DFT results

crystal & space group & case & functional & remark & result \\
\hline
ScZnCrO4 & Imma & neutral Sc vacancy, 28-atom cell, from the pure elements & r2SCAN+rVV10 & - & energy of formation 10.47 eV \\
Ca4MgTe5 & #166 & (11-20) facet, 4.4 Å film & DFT (LDA) & doubtful: it includes the strain energy of another functional's geometry & specific surface energy 0.58 J m⁻² \\